Simulation summary

Within DFT-PBE, the (0001) K3P surface (space group P63/mmc) (slab thickness = 15.2 Å) is found to have a γ_surf of 0.21 J/m^2. Within PBE+D3(BJ), neutral antisite iodine on the sulfur sublattice (I_S) in SbSI (space group Pnma) (24-atom supercell) is found to have an average outward relaxation of the first-neighbor shell around the defect of 0.227 angstrom and a greatest distance moved by any host atom of 0.398 angstrom. Cd3Hg3Se2Te4 (space group P1) was studied in DFT (r2SCAN), where its a-axis lattice constant equals 4.550 angstrom, its cell length b equals 7.872 angstrom and its unit cell dimension c equals 12.00 angstrom. Within HSE06@PBE, aluminum on the indium site (Al_In) in ordered In0.25Ga0.75Se (space group P3m1) (1 in every 4 substituted) is found to have a calculated largest energy gap near the Fermi level of 1.512 eV and a calculated E_LUMO − E_HOMO of 1.512 eV. Within DFT-PBEsol, the neutral silicon vacancy (V_Si) (site 2 of 3) in Si5C3Ge2 (space group Cm) (30-atom supercell) is found to have a density of states within about 0.4 eV of the Fermi energy of 0.132 states/eV per atom. Within hybrid DFT (HSE06), In4Te2SeS (space group P3m1) (remark: doubtful: the step to a band edge, which was taken from another method's bands, may not hold here) is found to have a calculated largest energy gap near the Fermi level of 0.598 eV and a calculated E_LUMO − E_HOMO of 0.598 eV. Within rev-vdW-DF2, the (001) FeB-type TiSi surface (space group Pnma) (slab thickness = 9.9 Å) is found to have a density of states within about 0.2 eV of the Fermi energy of 0.837 states/eV per atom. A two-dimensional structure of NbW2S3Se3 (space group Cm) (2-layer stack) was studied in r2SCAN+D3(BJ)-ATM, where its density of states within about 0.2 eV of the Fermi energy equals 0.381 states/eV per atom.